Calculated properties

GGA-PBEsol run on ZrRhAl5 (P4/mmm), neutral Rh vacancy, 28-atom cell, from the pure elements finished: defect formation energy = 3.3 eV
r2SCAN+rVV10 run on Ba₃Mn₂WO₉ (P3̄m1), neutral Li interstitial, relative to the pure elements, supercell of 30 atoms (remark: doubtful: it includes the strain energy of another functional's geometry) finished: defect formation energy = 0.4 eV
MS2 run on Ti₂TaSi₆ (C222), neutral Ta on the Ti site, relative to the pure elements, supercell of 36 atoms (remark: doubtful: it includes the strain energy of another functional's geometry) finished: defect formation energy = 0.1 eV
PET-MAD-S 1.6 (machine-learned potential) run on Pd2Ag5 (P-1), neutral Ag vacancy (next to 8 Ag and 4 Pd), 28-atom cell, Ag-rich finished: defect formation energy = 1.1 eV
GGA-PBEsol run on K2NaBi (P63/mmc), neutral Bi vacancy, 32-atom cell, from the pure elements finished: defect formation energy = 2.5 eV
AM05 run on RbKAgP (P2₁/m), neutral missing K atom, relative to the pure elements, supercell of 32 atoms (remark: doubtful: it includes the strain energy of another functional's geometry) finished: defect formation energy = 1.5 eV
HSE06 run on AgPbSeF (P4/nmm), neutral H interstitial, 32-atom cell, from the pure elements (remark: doubtful: it includes the strain energy of another functional's geometry) finished: defect formation energy = 1.9 eV
HSE06 run on CsRbPdSe₂ (Imm2), neutral O interstitial, relative to the pure elements, supercell of 35 atoms (remark: doubtful: it includes the strain energy of another functional's geometry) finished: defect formation energy = -0.9 eV